{"formula": "In-La co-doped h-BN-like AlN (16.7% In, 16.7% La of cation sites), constrained to be planar", "case": "zero stress, one Al32In8La8N48 special quasirandom structure (SQS)", "xc": "PBEsol", "remark": "not checked against measurements", "lattice constant a [Å]": 3.522, "lattice constant c [Å]": 4.612}